With r2SCAN, we obtain for C9H7P3 [P-1] a hole mass (harmonic mean over directions) of 2.052 m_e.

With r2SCAN+rVV10, we obtain for Rb3TaTe4 [#217] (+3.6% biaxial strain in the (001) plane) a hole mass (harmonic mean over directions) of 0.929 m_e.

With PBEsol, we obtain for InAlS3 [#194] (+1% biaxial strain in the (10-10) plane) (remark: doubtful) a hole mass (harmonic mean over directions) of 0.857 m_e.

Calculations on ScO2 [C2/m] (+2.4% biaxial strain in the (001) plane, other dimensions held) with r2SCAN yield a hole mass (harmonic mean over directions) of 1.983 m_e and a mean in-plane stress, positive in tension of 9.536 GPa.

With SCAN+rVV10, we obtain for SrPbCr2O8 [#119] a hole mass (harmonic mean over directions) of 1.986 m_e.

Calculations on Zr2N2BrI [Pmm2] with MN12-L (remark: doubtful) yield a hole mass (harmonic mean over directions) of 0.498 m_e.

With LDA, we obtain for C4H6N2S3 [#14] a hole mass (harmonic mean over directions) of 4.333 m_e.

Calculations on Ta2O5 [Pbam] (-2% uniaxial strain along [100]) with r2SCAN (remark: doubtful) yield a hole mass (harmonic mean over directions) of 4.252 m_e.

Calculations on thiourea (CH4N2S) [#62] (at 6 GPa) with rVV10 (remark: doubtful) yield a hole mass (harmonic mean over directions) of 0.985 m_e.

Calculations on CsClF2 [#194] with PBEsol (remark: doubtful) yield a hole mass (harmonic mean over directions) of 4.023 m_e.

Calculations on Ca2GaTaO6 [#87] with PBEsol (remark: doubtful) yield a hole mass (harmonic mean over directions) of 2.279 m_e.

With TASK, we obtain for Si2N2O [#36] a hole mass (harmonic mean over directions) of 2.088 m_e.